First-principles data

the reaction HCl* → Cl* + H* on Al/Rh-terminated RhAl(110) precovered with 8.9 O per nm², 1.01 nm² cell / rev-vdW-DF2 (remark: the saddle has no imaginary mode on a rigid slab; the surface itself rearranges; may include a further rebuilding of the surface) / dTS(Cl-H), breaking bond: 1.40 angstrom / transition-state net Bader charge of the adsorbate: -0.14 e / change in forward activation energy on including zero-point energy: -0.05 eV
the reaction HCl* → Cl* + H* on Ni-terminated δ-Ni2Si(100) (axes b < a < c) precovered with 5.7 Cl per nm², 1.05 nm² cell / rev-vdW-DF2 / dTS(Cl-H), breaking bond: 1.56 angstrom / TS imaginary mode frequency with a frozen slab (absolute value): 486 cm-1 / transition-state net Bader charge of the adsorbate: -0.20 e / change in forward activation energy on including zero-point energy: -0.10 eV